First-principles data

formula, space group, system, functional, principal ¹⁷O hyperfine value (smallest in size) [MHz], principal ¹⁷O hyperfine value (middle in size) [MHz], principal ¹⁷O hyperfine value (largest in size) [MHz], core-polarization part of the isotropic ¹⁷O hyperfine coupling [MHz]
monoclinic hafnium dioxide, No. 14, "vanadium-on-Hf substitution, charge -1, spin 1, about C1 symmetry, nucleus: O with 3 Hf at 2.12 to 2.22 Å and 1 V at 2.15 Å, 2.15 Å from the atom with the most spin", HSE06, -0.59, 1.77, 4.12, -0.21